Y3IrAl3Sn2 [P-62m] was studied in r²SCAN, where its interband ε2 at 3 eV equals 18 and its interband ε2 at 5 eV equals 8.5. La2YInO [P4/mmm, tetragonal] was studied in r²SCAN+rVV10, where its interband ε2 at 3 eV equals 8.9 and its interband ε2 at 5 eV equals 5.3. Within r²SCAN, Mg2NiAu8 [Immm, orthorhombic] is found to have an interband ε2 at 0.5 eV of 106, an interband ε2 at 0.75 eV of 60, an interband ε2 at 1 eV of 46, an interband ε2 at 1.25 eV of 35, an interband ε2 at 1.5 eV of 30 and an interband ε2 at 2 eV of 18. Sc3Cu4Zn2 [C2/m, monoclinic] was studied in r²SCAN, where its interband ε2 at 0.5 eV equals 117, its interband ε2 at 0.75 eV equals 73, its interband ε2 at 1 eV equals 38, its interband ε2 at 1.25 eV equals 28, its interband ε2 at 1.5 eV equals 21 and its interband ε2 at 2 eV equals 11.